First-principles data

Q: What does HSE06+D3(BJ) give for interstitial hydrogen near the interface between amorphous Al₂O₃ and monolayer MoS₂ (6.5 Å from interface 1 in a-Al₂O₃, bonded to 1 O for q = +1 and to 2 Al for q = -1) (remark: one site in one model; one charge is only metastable; its depth differs with its charge; this method missed its lab check)?
A: The trap energy above the valence band of 1L MoS₂, +1/-1 transition is 2.25 eV, the depth of the (+1/-1) trap level below the conduction band edge of monolayer MoS₂ is -0.13 eV, the thermodynamic transition level ε(+1/-1) relative to the valence band maximum of amorphous Al₂O₃ is 3.08 eV and the (+1/-1) charge transition level below the CBM of amorphous Al₂O₃ is 2.36 eV.